rhombohedral Mg3In2S6 (space group R3) by r²SCAN+rVV10 → highest phonon frequency ω_max 429 cm^-1, zone-center wavenumber νLO of the highest longitudinal mode 429 cm^-1, centroid of the phonon DOS 225 cm^-1, TD derived from the average phonon frequency 431 K, widest phononic band gap 11 cm^-1, energy of zero-point lattice vibrations 41.8 meV/atom